DFT results

Calculations on an O atom (bonded to 3 In and 1 Ga; 3.90 Å from the defect) at an O vacancy holding two H (charge 0; as two H on metals; the missing O was bonded to 1 In and 2 Ga; nearest metals Ga at 1.9 Å, Ga at 2.0 Å, In at 2.2 Å, In at 3.2 Å and Ga at 3.2 Å) in amorphous In-Ga oxide (In:Ga = 1:1) with HSE06 on r2SCAN geometries (remark: such values missed their lab check; a learned potential made the glass) yield a ¹⁷O quadrupole coupling C_Q (eQV_zz/h) of -2.72 MHz.

With transition-state theory on optB88-vdW//r2SCAN+rVV10, we obtain for the reaction HfCp(NMe2)3 → C11H22HfN3* + H* (by C-H scission; HfCp(NMe2)3 = (cyclopentadienyl)tris(dimethylamido)hafnium) at a full inhibitor layer of butanethiol (bound by BuSH → C4H9S* + ½ H2; 6.1 per nm²) on Cu (111), bare (1.48 nm² supercell, gas pressure 10 Pa) (remark: not checked against measurements; a surface atom is drawn up, over an unknown barrier; from a constrained structure, not a true saddle; the final products' energy is unknown; with estimated vibrations) a log10 of the site-normalized net reaction rate in s⁻¹ at 150 °C, with competing channels neglected of -42.4, a log10 of the site-normalized net reaction rate in s⁻¹ at 250 °C, with competing channels neglected of -34.8 and a log10 of the site-normalized net reaction rate in s⁻¹ at 350 °C, with competing channels neglected of -29.6.

With r²SCAN, we obtain for an O atom (bonded to 2 In, 1 Ga and 1 Zn at 1.90 to 2.25 Å) in amorphous In-Ga-Zn-O (In:Ga:Zn = 2:1:1) (defect-free, melt-quenched sample 6) (remark: such values missed their lab check; a learned potential made the glass) a ¹⁷O quadrupole coupling C_Q (eQV_zz/h) of -2.68 MHz and a quadrupole asymmetry parameter η of 0.65.

Calculations on an Al atom (in C4H10AlO; bonded to O and C, and to 3 N of the surface) of the adsorbed product of the step N-H* + AlMe2(OiPr) → N-AlMe(OiPr)* + CH4 on β-Si$_{3}$N$_{4}$(0001) surface with 6.0 NH$_{2}$ and 6.0 NH groups per nm² (adsorbed at an areal density of 0.67/nm²) with PBEsol ΔSCF on r2SCAN+rVV10 geometries (remark: its lab check passed, but had no case like this; its calibration, in a metal, may not carry over; the product may have lower forms) yield a BE(Al 2p3/2) relative to E$_{vac}$ of the surface prior to adsorption (single-line experimental calibration) of 77.09 eV.